Calculated properties

LDA gives a cadmium substitutional on aluminum (site 2 of 4) in Al4In3ScN8 (P3m1, trigonal) (25% Cd doping) (remark: doubtful) a net magnetic moment of the simulation cell (spin only) of 0.217 Bohr magnetons and a maximum local spin moment of 0.134 Bohr magnetons.

TASK predicts that a neutral Ag interstitial in RbAgO2 (Pmmm) (32-atom cell) has a net magnetic moment of the simulation cell (spin only) of 1.005 Bohr magnetons and a maximum local spin moment of 0.081 Bohr magnetons.

PBEsol predicts that N substituting for O (6-fold site) in Na6S2O9 (I4/mmm) (1 in 18) has a net magnetic moment of the simulation cell (spin only) of 1 Bohr magnetons and a maximum local spin moment of 0.580 Bohr magnetons.

LDA gives a tin substitutional on bismuth in BiAlCa2O6 (P2_1/c, monoclinic) (1/4 substitution) a net magnetic moment of the simulation cell (spin only) of 0.990 Bohr magnetons and a maximum local spin moment of 0.134 Bohr magnetons.

MVS predicts that Ga substituting for Zn in La2ZnCrO6 (R-3) (1 in 4) has a net magnetic moment of the simulation cell (spin only) of 9.004 Bohr magnetons and a maximum local spin moment of 2.533 Bohr magnetons.

r2SCAN gives a neutral indium vacancy defect (site 3 of 4) in In7NP6 (Imm2, orthorhombic) (28-atom supercell) (remark: doubtful: the moment doesn't fit the electron count, so bands are partly filled on this k-mesh) a net magnetic moment of the simulation cell (spin only) of 1.667 Bohr magnetons and a maximum local spin moment of 0.807 Bohr magnetons.

PBEsol predicts that a gallium substitutional on iron in L12 PtFe3 (1/24 substitution) (remark: doubtful) has a net magnetic moment of the simulation cell (spin only) of 60.78 Bohr magnetons.

WC predicts that a gold substitutional on cobalt in Al3Pd2Co (P4/mmm, tetragonal) (1/4 substitution) (remark: doubtful) has a net magnetic moment of the simulation cell (spin only) of 1.755 Bohr magnetons.

r2SCAN gives the neutral rubidium self-interstitial in VLiRb2O4 (Cmc2_1, orthorhombic) (32-atom supercell) a net magnetic moment of the simulation cell (spin only) of 1 Bohr magnetons and a maximum local spin moment of 0.678 Bohr magnetons.

MVS gives a neutral silicon vacancy defect in TiMg2SiN4 (Pmn2_1, orthorhombic) (32-atom supercell) a net magnetic moment of the simulation cell (spin only) of 3.996 Bohr magnetons and a maximum local spin moment of 0.571 Bohr magnetons.

vdW-DF-cx+U gives a silver substitutional on lead (site 2 of 3) in TiPb3O5 (P2_1, monoclinic) (16.7% Ag doping) (remark: doubtful: the moment doesn't fit the electron count, so bands are partly filled on this k-mesh) a net magnetic moment of the simulation cell (spin only) of 0.876 Bohr magnetons and a maximum local spin moment of 0.341 Bohr magnetons.

PBEsol predicts that a cobalt substitutional on copper in HgCu2SiSe4 (Pmn2_1, orthorhombic) (1/8 substitution) has a net magnetic moment of the simulation cell (spin only) of 2.074 Bohr magnetons and a maximum local spin moment of 1.663 Bohr magnetons.